Crystal & Space group & System & Method & Remark & Result \\
\hline
free pair of neutral copper and tungsten atoms & - & head-on impact, CM-frame energies, lowest electronic state obtained & scalar-relativistic MP2 & not checked against measurements; lacks spin-orbit coupling, which matters here; less sure, as one determinant describes the pair poorly & apsis of the collision at 1 eV 1.859 Å; apsis of the collision at 3 eV 1.739 Å; apsis of the collision at 100 eV 1.074 Å \\
gas-phase reaction GeCl4 → GeCl3 + Cl & - & - & ωB97M(2)//PBE0-D3(BJ) & - & ΔH$_{diss}$(298 K) of the bond 374.8 kJ mol⁻¹ \\
the reaction Al(C2H5)F* → AlF* + C2H5* on Al-terminated Al3Ti(110) & - & - & r2SCAN+rVV10//rev-vdW-DF2 & the same calculation in rev-vdW-DF2 missed its lab check; the top lies below the separated reactants or products & activation barrier relative to the adsorbed reactant 0.53 eV \\
one Ni atom on free-standing monolayer 1H-MoSe2 with two Se vacancies, one in each face and as close as they can be & - & - & rev-vdW-DF2 on r2SCAN+rVV10 geometries & the same calculation in r2SCAN+rVV10 missed its lab check & binding energy at the global-minimum site with respect to the free atom, positive if bound 4.12 eV; energy at the most stable site relative to an adatom on the pristine sheet -1.11 eV \\
*H$_2$O → *OH + *H on the Al/Co-terminated CoAl(110) facet & - & - & optB88-vdW//rev-vdW-DF2 & not checked against measurements & reaction energy with each species adsorbed separately -1.13 eV \\
Si-O bond-breaking step in wet etching of low-k SiCOH (modeled by the Si(OSiH$_3$)$_2$(CH$_3$)-OSiH$_3$ cluster) by HCl in water & - & reactants plus 3 explicit H2O, preformed etchant complex conc. 1 M, direct non-adduct route & r2SCAN-D4/SMD//B3LYP-D4 & this method missed its lab check & ΔG‡ at 25 °C (maximum rise in G from the reactants or any prior minimum) 101.2 kJ mol⁻¹; log10 of the reaction rate per bond in 1/s from the Eyring equation at 25 °C with the preassociated etchant complex at 1 M -4.9 \\
interstitial N atom beneath the Al(111) surface & - & energetically most favourable site 2.15–4.3 Å into the slab, at 2.0 N atoms per square nanometre & rev-vdW-DF2 & - & Δz of N from the topmost clean-surface atoms (positive outward) -2.94 Å; shortest N–Al distance 1.88 Å; q$_{Bader}$(N) -2.40 e \\
m-ZrO$_2$($\bar{1}$11) hydroxylated with 4.5 bridging OH nm⁻² & - & reaction Ru(dmbd)(CO)3 → Ru(dmbd)(CO)2* + CO (Ru(dmbd)(CO)3 = tricarbonyl(2,3-dimethylbutadiene)ruthenium), lateral cell area 1.33 nm², under 10 Pa of gas & transition-state theory on ωB97M-V//r2SCAN+rVV10 & r2SCAN+rVV10 missed its lab check on sticking probabilities & activation energy for reaction out of the adsorbed state from the Arrhenius equation at 250 °C 1.46 eV; lg(k/s⁻¹) for the reaction starting from the adsorbed state, 250 °C -2.1; common logarithm of the rate coefficient for the reverse process (per second) at 250 °C 9.4; decadic logarithm of the reaction probability per incident molecule at 250 °C -11.2 \\
3C-SiC & F$\bar{4}$3m & oxygen–vacancy defect pair (OC–VC), 3C polytype, charge +1, spin 1/2, about Cs symmetry, nucleus: C with 4 Si at 1.87 to 2.02 Å, 3.42 Å from the atom with the most spin, mean of 2 alike & r2SCAN on HSE06 geometries & in a test radical the isotropic part was over 25% off the all-electron value & isotropic HFCC for ¹³C 44.2 MHz; axial component b of the carbon-13 hyperfine tensor (A∥ = a + 2b) 4.90 MHz \\
wurtzite GaN & P63mc & Ge on Ga's site next to interstitial H, net spin 1 μB at charge +1 and 0 μB at charge 0, in a metastable form at charge 0 & HSE06 & one charge is never the lowest (negative U); the pair isn't bound at some charges; such barriers missed their lab check, and real ones can be far lower & E$_b$,n (classical, CC diagram, q = +1 before capture) 0.00 eV; activation barrier for capture of an electron at charge +1, Marcus model 0.00 eV; classical hole capture barrier at charge 0 from the configuration coordinate diagram 0.97 eV; activation barrier for capture of a hole at charge 0, Marcus model 0.80 eV \\
T-phase (P42/nmc) Hf$_{0.5}$Zr$_{0.5}$O$_2$ (101) film with 6 layers of metal ions and vacuum on both sides & - & indexed on a 3.6 × 3.6 × 5.2 Å cell, Hf and Zr in alternate planes, bare, doped with 1 Ge for Hf per 45 Å² cell, dopants in the outermost cation layer & r2SCAN+rVV10 & this method missed its lab check & segregation energy from the film's middle (negative if favorable) 0.039 eV per Ge \\
electron-impact ion-pair formation from gas-phase MoOFCl giving MoOF⁺ and Cl⁻ & - & - & B2GP-PLYP-D3(BJ)//ωB97X-D3(BJ) & not checked against measurements & thermochemical reaction threshold ΔE(0 K) 9.28 eV \\
the gas-phase dissociative ionization e⁻ + WF3Cl3 → WF3Cl2⁺ + Cl + 2 e⁻ & - & - & PBE0-D3(BJ)//ωB97X-D3(BJ) & not checked against measurements & thermochemical reaction threshold ΔE(0 K) 11.39 eV \\
clean (100)-oriented TiN surface & - & reaction OctSH → C8H17S* + H* (by S-H scission, with the H going to the surface's N; OctSH = 1-octanethiol), supercell area of 1.78 nm² & r2SCAN+rVV10 & - & bond distance of the new H-N bond in the final state 1.05 Å \\
bare AlN(10-10) & - & O atom (in ClMoO2; bonded to Mo) of reacted MoO2Cl2 (split into ClMoO2 (on Al and N) and Cl (on Al)), coverage 1.08 per nm² & r2SCAN on r2SCAN+rVV10 geometries & other products may be lower & Bader effective charge of oxygen in the ground state -0.75 e; atoms-in-molecules (AIM) charge on O with the core vacancy present and its charge counted -0.49 e; increase in the adsorbate's Bader electron population with the core hole (an overestimate of the charge transfer) 0.51 \\
amorphous 2:1:2 indium-gallium-zinc oxide & - & Zn atom (bonded to 4 O at 1.93 to 2.08 Å), no defects, quench #3 & LAK on r2SCAN geometries & such values missed their lab check; a learned potential made the glass; the sign means little, as η is near 1 & ⁶⁷Zn NQCC (C_Q) -25.8 MHz \\